With DFT (r2SCAN), we obtain for ZnTe (space group F-43m) doped with 5.6×10²⁰ cm⁻³ Na occupying 3.12% of the Zn sublattice (non-SOC calculation, ordered array of charge-neutral dopants, undoped r2SCAN+rVV10 cell parameters) (remark: the same calculation in HSE06 missed its lab check) an increase in the optical absorption threshold energy of 0.265 eV, a hole Drude effective mass of 0.572 m₀ and an unscreened plasma energy ħω_p of 1.16 eV.
Calculations on Pmc21 MgZnO2 doped with 1.3×10^21 cm^-3 Mo on Mg sites (6.25% substitution) (ordered alloy, periodic array of neutral dopants, at the undoped r2SCAN lattice, site symmetry 1, no spin-orbit coupling) with LAK on r2SCAN geometries (remark: the same calculation in HSE06 missed its lab check; another form is close in energy, and other methods may prefer it) yield a rigid-band blue shift of the absorption edge of the undoped host at the same electron density of 1.094 eV, an optical mass m_opt of the unperturbed host bands filled to the same electron concentration of 0.505 m₀ and a bare plasma frequency ωp of the pristine host under rigid-band n-type doping to the same carrier density of 1.90 eV.
Calculations on MgZnO2 (Pmc21) with Nb on 3.12% of the Zn sites (6.6×10²⁰ cm⁻³) (ordered alloy, periodic array of neutral dopants, at the undoped r2SCAN lattice, no spin-orbit coupling) with DFT (r2SCAN) (remark: the same calculation in HSE06 missed its lab check) yield a rigid-band blue shift of the absorption edge of the undoped host at the same electron density of 0.760 eV, an optical mass m_opt of the unperturbed host bands filled to the same electron concentration of 0.439 m₀ and a bare plasma frequency ωp of the pristine host under rigid-band n-type doping to the same carrier density of 1.44 eV.